Within DD-r2SCANH with spin-orbit coupling, RbNaSiF6 (space group #216) is found to have a bandgap difference (lowest direct − fundamental, DD-r2SCANH) of 0.00 eV.
MnFeAs (space group #62) was studied in DFT (r2SCAN), where its magnetic moment equals 0.64 μB per atom.
Within r2SCAN+rVV10, demicheleite-(I) (bismuth sulfide iodide) (space group #62) is found to have a magnetic moment of 0.00 μB per atom.
Within hybrid DFT (HSE06), KAlH2 (space group #63) is found to have a calculated energy gap of 1.77 eV.
NaVTeO6 (space group P21) was studied in hybrid DFT (HSE06), where its calculated energy gap equals 3.06 eV.
Li5IO6 (space group #12) was studied in DFT (r2SCAN), where its crystal density equals 4.01 g/cm3, its formation energy ΔEcp relative to the most competing phases equals -263 meV/atom and its cohesive energy equals 3.87 eV/atom.
Within DFT (r2SCAN), Ba2CuNbO6 (space group #166) is found to have a crystal density of 6.35 g/cm3, a formation energy ΔEcp relative to the most competing phases of 55 meV/atom and a cohesive energy of 5.67 eV/atom.
KNa2Au3As2 (space group #166) was studied in DFT (r2SCAN), where its E_f equals -0.52 eV/atom.
Within r2SCAN+rVV10, Cd2Mn5Fe2S10 (space group #5) is found to have a magnetic moment of 0.00 μB per atom.
Within DFT (r2SCAN), Ca2MnGe2 (space group C2/m) is found to have a magnetic moment of 0.00 μB per atom.
Zr3Fe4Ge4 (space group #71) was studied in DFT (r2SCAN), where its E_f equals -0.48 eV/atom.
BaSr5O6 (space group #65) was studied in DFT (r2SCAN), where its atomic volume equals 17.9 Å³ per atom.
TcRhGeAs (space group Pmn21) was studied in DFT (r2SCAN), where its crystal density equals 9.48 g/cm3, its cohesive energy equals 4.94 eV/atom and its density of states at the Fermi level equals 0.662 per eV per atom.
Within r2SCAN+rVV10, RbPt2Sb2 (space group I4/mmm) is found to have an atomic volume of 26.9 Å³ per atom.
Within DFT (r2SCAN), Ca5Ir2Ge (space group #140) is found to have a largest site-resolved magnetic moment of 0.06 μ_B, a μ0M of 0.01 T, an absolute spin polarisation at the Fermi level of 50 % and an energy by which FM order is favored over the best competing order of 2 meV per magnetic atom.
SmRuSi (space group #129) was studied in DFT (r2SCAN), where its E_f equals -0.85 eV/atom.